Simulation summary

r2SCAN predicts that ordered Hf0.5Zr0.5O2 [Pmn21] (-1.5% uniaxial strain along [100]) has an average volume per atom of 10 Å^3/atom.